| Crystal | Symmetry | Functional | Result |
|---|---|---|---|
| F4Fe | P4_2/mnm | r2SCAN+U+rVV10 | atomic volume 12 Å³ per atom |
| NaEu2ReH6 | Fm-3m | r2SCAN | total magnetic moment per atom 1.4 μ_B/atom |